{"compound": "GaAl3P2As2", "space_group": "P1", "system": "Ti at the Al position (Ti_Al) (next to 1 As and 3 P), 1 in 12", "method": "GGA-PBE", "net spin magnetisation per cell [μ_B]": 1, "maximum site-projected spin moment [μ_B]": 1.028}
{"compound": "GaAl3O6", "space_group": "Cm", "system": "P substituting for O (site 1 of 6), 1 in 18", "method": "r²SCAN+D3(BJ)", "net spin magnetisation per cell [μ_B]": 1, "maximum site-projected spin moment [μ_B]": 0.298}
{"compound": "β-gallium(II) sulfide", "space_group": "P6_3/mmc", "system": "Cd at the Ga position (Cd_Ga), 6.25% Cd", "method": "DFT-LDA", "remark": "doubtful: the moment doesn't fit the electron count, so bands are partly filled on this k-mesh", "net spin magnetisation per cell [μ_B]": 0.539, "maximum site-projected spin moment [μ_B]": 0.097}
{"compound": "β-silicon nitride", "system": "vanadium at the Si position, 1 in 12", "method": "GGA-PBEsol", "net spin magnetisation per cell [μ_B]": 0.999}